Computed values

According to r²SCAN+rVV10, the band of the rock of CH3 bonded to Si (the higher in wavenumber of 2 such; 3 modes per cell) at the reacting site after the step O-H* + SiMe3(NMe2) → O-SiMe3* + HNMe2 on hydroxylated monoclinic HfO2(-111), with 2.3 terminal OH and 2.3 bridging OH per nm² (1.3 nm² cell) (remark: the product may have lower forms) has a band composition (share of the assigned motion) of 69 %.